When Bi₃AsS₃ (R3m) is calculated with BSE on r²SCAN, the linear dichroism at the S 1s absorption edge is 0.08 Mb and the Bethe-Salpeter exciton binding energy Eb of the first S 1s absorption peak is -0.4 eV.

When silver cadmium gallium sulfide (AgCd₂GaS₄) (Pmn2₁) is calculated with BSE on r²SCAN, the linear dichroism at the S 1s absorption edge is 0.09 Mb and the Bethe-Salpeter exciton binding energy Eb of the first S 1s absorption peak is -1.0 eV.